water-solvated [Hf(C4H3O5)(OH)(H2O)3] complex, distorted capped octahedral, singlet, ligand bound by 1 alcohol O and 2 carboxyl O; ligand, in any protonation state: L-malate by ωB97M-V/SMD//B3LYP-D4 with no outer waters → q_IAO(Hf) 1.74 e, intrinsic atomic orbital charge on the L-malate ligand -1.88 e, mean IAO charge of the aqua ligands 0.21 e, sum of IAO atomic charges over the OH ligand -0.49 e, IAO partial charge of the most positively charged hydrogen atom 0.447 e
[Hf(C2H5O2)(OH)5]²⁻ anion in water, octahedral, singlet, ligand bound by 1 alcohol O, protonated at alcohol O; ligand, in any protonation state: ethylene glycol by ωB97M-V/SMD//B3LYP-D4 with no outer waters → q_IAO(Hf) 1.59 e, intrinsic atomic orbital charge on the ethylene glycol ligand -0.63 e, average net charge per OH⁻ ligand from IAO population analysis -0.59 e, IAO partial charge of the most positively charged hydrogen atom 0.375 e
[Hf(C2H2O3)(OH)4]²⁻ anion in water, distorted octahedral, singlet, ligand bound by 1 alcohol O and 1 carboxyl O; ligand, in any protonation state: glycolate by ωB97M-V/SMD//B3LYP-D4 with no outer waters → q_IAO(Hf) 1.63 e, intrinsic atomic orbital charge on the glycolate ligand -1.33 e, average net charge per OH⁻ ligand from IAO population analysis -0.57 e, IAO partial charge of the most positively charged hydrogen atom 0.381 e